formula; symmetry; case; method; remark; highest phonon wavenumber at q = 0 (without LO–TO splitting) [cm^-1]
orthorhombic NbMo; Cmmm; +2.25% shear strain between [010] and [100]; DFT (PBE); without LO-TO splitting; 240